First-principles data

When an O atom (bonded to 2 In and 2 Zn at 1.89 to 2.21 Å) in amorphous In-Ga-Zn-O (In:Ga:Zn = 3:1:1) (quenched structure 6, no defects) is calculated with HSE06 on r²SCAN geometries (remark: such values missed their lab check; a learned potential made the glass), the quadrupole coupling C_Q of ¹⁷O is 1.63 MHz.
When an O atom (bonded to 1 In, 1 Ga and 2 Zn; 2.86 Å from the defect) at an O vacancy (charge +2; the missing O was bonded to 1 Ga and 2 Zn; nearest metals Zn at 1.8 Å, Ga at 2.4 Å, Zn at 2.5 Å, Zn at 2.7 Å and Ga at 2.8 Å) in amorphous In-Ga-Zn-O (In:Ga:Zn = 1:3:6) is calculated with DFT-r2SCAN (remark: such values missed their lab check; a learned potential made the glass; includes a lasting rearrangement of the glass), the quadrupole coupling C_Q of ¹⁷O is 4.58 MHz and the field-gradient asymmetry η is 0.12.
When an O atom (bonded to 1 In and 2 Ga; 3.89 Å from the defect) at an O vacancy (charge +2; the missing O was bonded to 1 In and 2 Ga; nearest metals Ga at 2.3 Å, Ga at 2.4 Å, In at 2.6 Å, Zn at 2.8 Å and Ga at 3.1 Å) in amorphous In-Ga-Zn-O (In:Ga:Zn = 2:3:1) is calculated with HSE06 on r²SCAN geometries (remark: such values missed their lab check; a learned potential made the glass; includes a lasting rearrangement of the glass), the quadrupole coupling C_Q of ¹⁷O is 4.76 MHz.
When an O atom (bonded to 3 In and 1 Zn at 2.09 to 2.19 Å) in amorphous In-Ga-Zn-O (In:Ga:Zn = 3:2:1) (quenched structure 4, no defects) is calculated with HSE06 on r²SCAN geometries (remark: such values missed their lab check; a learned potential made the glass), the quadrupole coupling C_Q of ¹⁷O is -2.79 MHz.
When an O atom (of a hydroxyl; neighbours In at 2.24 Å (which has 6 O), In at 2.30 Å (6 O), In at 2.32 Å (5 O); H at 0.973 Å; 0.97 Å from the defect) at interstitial H (charge -1; as a hydroxyl; nearest metals In at 2.6 Å, In at 3.0 Å, In at 3.0 Å, In at 3.3 Å and In at 3.3 Å) in amorphous ternary oxide containing indium and zinc in a mole ratio of 5 to 1 is calculated with DFT-r2SCAN (remark: such values missed their lab check; a learned potential made the glass; the structure isn't a minimum in HSE06; it may ionize in a larger cell; metals trap two of the electrons, and in HSE06 such forms are almost never as stable as charge +1; includes a lasting rearrangement of the glass), the quadrupole coupling C_Q of ¹⁷O is -6.81 MHz and the field-gradient asymmetry η is 0.24.
When an O atom (bonded to 3 In; to 4 In without the defect; 3.01 Å from the defect) at interstitial H (charge -1; as a hydroxyl; nearest metals In at 2.5 Å, Ga at 2.7 Å, In at 2.8 Å, In at 2.8 Å and Ga at 2.9 Å) in amorphous ternary oxide containing indium and gallium in a mole ratio of 2 to 1 is calculated with LAK on r²SCAN geometries (remark: such values missed their lab check; a learned potential made the glass; it may ionize in a larger cell; metals trap two of the electrons, and in HSE06 such forms are almost never as stable as charge +1; includes a lasting rearrangement of the glass), the quadrupole coupling C_Q of ¹⁷O is 4.86 MHz.
When an O atom (bonded to 1 Ga and 3 Zn; to 1 Ga and 2 Zn without the defect; 3.69 Å from the defect) at an O vacancy (charge +2; the missing O was bonded to 1 Ga and 2 Zn; nearest metals Zn at 2.1 Å, Zn at 2.1 Å, Ga at 2.5 Å, Zn at 2.9 Å and Zn at 3.3 Å) in amorphous ternary oxide containing gallium and zinc in a mole ratio of 1 to 2 is calculated with HSE06 on r²SCAN geometries (remark: such values missed their lab check; a learned potential made the glass; includes a lasting rearrangement of the glass), the quadrupole coupling C_Q of ¹⁷O is -3.22 MHz.
We ran HSE06 on r²SCAN geometries on an O atom (bonded to 3 Ga; 3.61 Å from the defect) at interstitial H (charge -1; as a hydroxyl; nearest metals Ga at 2.3 Å, Ga at 2.5 Å, Ga at 2.5 Å, Ga at 2.6 Å and In at 3.0 Å) in amorphous ternary oxide containing indium and gallium in a mole ratio of 1 to 2 (remark: such values missed their lab check; a learned potential made the glass; metals trap two of the electrons, and in HSE06 such forms are almost never as stable as charge +1; includes a lasting rearrangement of the glass) and found that its quadrupole coupling C_Q of ¹⁷O is 4.73 MHz.